Simulation summary

Q: What does r²SCAN+rVV10 give for a surface Ni atom (bonded to 4 Si, and to C of the adsorbate; level with the adsorbate-free surface's top heavy atom) beside reacted CF3COOH (split into OH (on Si) and C2F3O (on Ni and Si)) on bare NiSi(010), in the setting Pnma, whose b is the shortest axis (coverage 0.89 per nm²) (remark: the thin slab distorts; the surface is metastable, as it has a lower form; other products may be lower)?
A: The shortest bond length Ni-Si is 2.24 Å, the longest bond length Ni-Si is 2.28 Å and the bond length Ni-C (to the adsorbate) is 2.11 Å.